DFT results

van der Waals stack of 3 MoS$_{2}$ monolayers arranged as AbA/BcB/CbC, sites lettered from the bottom, anions in capitals by DFT-LDA (remark: not checked against measurements) => mean on-site electrostatic potential of layer 2 with respect to that of layer 1 (layers labeled from the bottom) -68.8 mV, mean on-site electrostatic potential of layer 3 with respect to that of layer 2 (layers labeled from the bottom) -15.5 mV